First-principles data

With RPBE, we obtain for N diffusion along the coincidence interface of Rh(111) with N-terminated wurtzite AlN(000-1) (coincidence-site match of 4:3 surface cells, θ = 30°, AlN strain -0.1%, -0.1%) (remark: the same calculation in r2SCAN missed its lab check; an idealized interface) a ΔE_sub of N relative to the most stable N state there of 0.00 eV and a relative energy of interstitial N, referenced to the most stable N state there of 0.20 eV.
Calculations on N migration along the hcp Ru (11-24)[1-100] symmetric tilt GB with RPBE (remark: the same calculation in r2SCAN missed its lab check) yield a ΔE_sub of N relative to the most stable N state there of 0.92 eV and a relative energy of interstitial N, referenced to the most stable N state there of 0.00 eV.